Simulation summary

* rock-salt scandium nitride, (001) facet, film thickness 13.5 Å: LAK theoretical smallest valence-to-conduction band gap at the same k-point 0.538 eV; vs observed: bulk ScN (rock-salt, Fm-3m): smallest direct gap 2.1 eV